According to PBE, AuO$_2$ (001) (space group No. 141) (slab thickness = 11.8 Å) has a density of states within about 0.2 eV of the Fermi level of 0.887 states/eV per atom.
According to PBE, PbGe$_2$C (11$\bar{2}$0) (space group No. 187) (slab thickness = 5.9 Å) has a density of states within about 0.2 eV of the Fermi level of 0.381 states/eV per atom.
At the PBEsol level, NiCoB$_2$ (100) (space group No. 11) (slab thickness = 3.7 Å) shows a density of states within about 0.2 eV of the Fermi level of 0.872 states/eV per atom.
At the LDA level, fluorite-type In$_2$Au (111) (slab thickness = 11.6 Å) shows a density of states within about 0.2 eV of the Fermi level of 0.506 states/eV per atom.
According to PBE, NbTa$_2$Si$_6$ (001) (space group No. 21) (slab thickness = 13.1 Å) has a density of states within about 0.2 eV of the Fermi level of 0.650 states/eV per atom.
At the WC level, face-centered cubic Ru (111) (slab thickness = 6.5 Å) shows a density of states within about 0.2 eV of the Fermi level of 0.944 states/eV per atom.
According to r²SCAN, a (001) film of CoAl6 (about 13 Å thick) has a density of states within about 0.2 eV of the Fermi level of 0.400 states/eV per atom.
According to PBE, the (0001) surface of LiAg2 (space group P-3m1) (6.8 Å film) has a density of states within about 0.2 eV of the Fermi level of 0.319 states/eV per atom.
At the PBE+D2 level, a 2D sheet of NbS$_2$ (space group No. 164) (4 monolayers) shows a density of states within about 0.2 eV of the Fermi level of 0.553 states/eV per atom.
At the optB88-vdW level, D022 Al$_3$Nb (100) (space group No. 139) (slab thickness = 3.8 Å) shows a density of states within about 0.2 eV of the Fermi level of 1.010 states/eV per atom.
At the PBE level, the (110) surface of Fe2CoNi (space group Pmmm) (8.2 Å film) shows a density of states within about 0.2 eV of the Fermi level of 1.142 states/eV per atom, a spin polarisation near the Fermi level of -71.30 % and a largest spin moment on one atom of 2.799 μB.
At the PW91 level, the (010) surface of MnP-type PdSi (space group Pnma) (6.8 Å film) shows a density of states within about 0.2 eV of the Fermi level of 0.325 states/eV per atom.